First-principles data

Sc4Co2Pd [#166] / r²SCAN / ρλ along the worst axis 21.6 ×10⁻¹⁶ Ω m²
La2Sc3Ga4 [#14] / r²SCAN / ρλ along the worst axis 62.6 ×10⁻¹⁶ Ω m²
CoBiAs [P21/c] / r²SCAN / ρλ along the worst axis 241 ×10⁻¹⁶ Ω m²
HfCd2In [P4/mmm] / r²SCAN / ρλ along the worst axis 20.7 ×10⁻¹⁶ Ω m²
MgVPt6 [P4/mmm] / r²SCAN / ρλ along the worst axis 17.6 ×10⁻¹⁶ Ω m²
La8SiTe4S3 [R-3m] / r2SCAN+rVV10 / ρλ along the worst axis 51.8 ×10⁻¹⁶ Ω m²
V5WSi2 [#115] / r²SCAN / ρλ along the worst axis 14.3 ×10⁻¹⁶ Ω m²
V2CoIr2CuAl2 [P-4m2] / r²SCAN / ρλ along the worst axis 45.8 ×10⁻¹⁶ Ω m² / spin polarization of the current 33 %
TaGe2 (tantalum digermanide) [#129] / r²SCAN / ρλ along the worst axis 56.4 ×10⁻¹⁶ Ω m²
Ta6MnSn2 [#189] / r²SCAN / ρλ along the worst axis 31.5 ×10⁻¹⁶ Ω m² / spin polarization of the current 28 %
BaCuSnSb [#63] / r2SCAN+rVV10 / ρλ along the worst axis 79.9 ×10⁻¹⁶ Ω m²
PtSc6Se5 [#12] / r²SCAN / ρλ along the worst axis 75.5 ×10⁻¹⁶ Ω m²
Sc4IrBi [P21/m] / r²SCAN / ρλ along the worst axis 52.3 ×10⁻¹⁶ Ω m² / spin polarization of the current 26 %
La8IrPt2 [#12] / r²SCAN / ρλ along the worst axis 31.2 ×10⁻¹⁶ Ω m² / spin polarization of the current 10 %
LaYIn2 [#47] / r²SCAN / ρλ along the worst axis 37.7 ×10⁻¹⁶ Ω m²
Nb4CTe5 [#12] / r²SCAN / ρλ along the worst axis 57.9 ×10⁻¹⁶ Ω m²
ScHf2Pd4Ge4 [#71] / r²SCAN / ρλ along the worst axis 37.7 ×10⁻¹⁶ Ω m²
Rh2B [Fdd2] / r²SCAN / ρλ along the worst axis 13.5 ×10⁻¹⁶ Ω m²
Fr2CuCrSe4 [#70] / r2SCAN+rVV10 / ρλ along the worst axis 223 ×10⁻¹⁶ Ω m² / spin polarization of the current 99 %
Zr2Rh3Cu [#164] / r²SCAN / ρλ along the worst axis 22.2 ×10⁻¹⁶ Ω m²
Th4SiPTe2 [P2/m] / r2SCAN+rVV10 / ρλ along the worst axis 42.4 ×10⁻¹⁶ Ω m²
Cu5Si2Te7 [#5] / r2SCAN+rVV10 / ρλ along the worst axis 54.4 ×10⁻¹⁶ Ω m²
Sc6Rh2In [#71] / r²SCAN / ρλ along the worst axis 41.8 ×10⁻¹⁶ Ω m² / spin polarization of the current -4 %
La2Pd4SnSb3 [#115] / r²SCAN / ρλ along the worst axis 33.7 ×10⁻¹⁶ Ω m²
ScCuSi [#11] / r²SCAN / ρλ along the worst axis 142 ×10⁻¹⁶ Ω m²
SrPtAl3 [#62] / r²SCAN / ρλ along the worst axis 33.1 ×10⁻¹⁶ Ω m²
Sr2AuGe [#123] / r²SCAN / ρλ along the worst axis 27.5 ×10⁻¹⁶ Ω m²
Ti8Cu3Ag [P4/mmm] / r²SCAN / ρλ along the worst axis 34.9 ×10⁻¹⁶ Ω m²
GaSbTe2 [#166] / r2SCAN+rVV10 / ρλ along the worst axis 686 ×10⁻¹⁶ Ω m²
TiTa3In2C2 [#156] / r²SCAN / ρλ along the worst axis 44.5 ×10⁻¹⁶ Ω m²
ZrSn2 [P6222] / r²SCAN / ρλ along the worst axis 20.3 ×10⁻¹⁶ Ω m²
YNiAl [#62] / r²SCAN / ρλ along the worst axis 25.0 ×10⁻¹⁶ Ω m²